Ni-Pd compound Ni$_3$Pd [Pmmn, #59], non-spin-polarized | rVV10 (remark: doubtful: it includes the strain energy of another functional's geometry) | energy relative to the ferromagnetic start: 66.18 meV per Ni atom
CrIO, 2D form | DFT (r2SCAN) (remark: not the ground state) | electron affinity: 4.4 eV
AsSe$_2$TeY, 2D form | hybrid DFT (HSE06) (remark: doubtful) | electron affinity: 5.6 eV
Co-Ag compound CoAg [P$\bar{6}$m2, #187] | DFT (r2SCAN) (remark: doubtful: it includes the strain energy of another functional's geometry) | energy of formation: 0.4 eV per atom